{"compound": "FeCoSi2", "space_group": "P4/mmm", "method": "DFT (LDA)", "remark": "doubtful: it includes the strain energy of another functional's geometry", "enthalpy of formation [eV atom⁻¹]": -0.59}
{"compound": "TaRh2Cu", "space_group": "P4/mmm", "method": "hybrid DFT (HSE06)", "calculated band gap [eV]": 0.00}
{"compound": "Ra2AuInO4", "space_group": "P4/mmm", "system": "+1.5% biaxial (110) strain at constant perpendicular cell length", "method": "PET-MAD-S 1.6 (machine-learned potential)", "remark": "without LO-TO splitting", "top zone-centre optical mode [cm-1]": 551}
{"compound": "Fe2Ni3Ag", "space_group": "P4/mmm", "method": "DFT (r2SCAN)", "remark": "doubtful: it relaxed to a cell whose proportions differ from the given one's by over 8%", "enthalpy of formation [eV atom⁻¹]": 0.05}